First-principles data

At the HSE06 hybrid DFT level, lithium metaphosphate (space group I-42d, no. 122) shows a total magnetic moment per atom of 0.00 μB/atom. According to r2SCAN+rVV10, LaBN2 (space group R-3c) has a calculated band gap of 2.40 eV. At the r2SCAN meta-GGA level, Co8Mn5Ge3 (space group R-3m, no. 166) shows a largest atom-resolved magnetic moment of 3.18 μ_B, a Js of 1.46 T, an absolute DOS spin polarization at EF of 87 % and an energy of the lowest non-ferromagnetic order relative to the ferromagnetic state of 26 meV per magnetic atom. According to HSE06 hybrid DFT, AcAuNb2O7 (space group P4/mmm) has a calculated minimum direct band gap of 2.79 eV.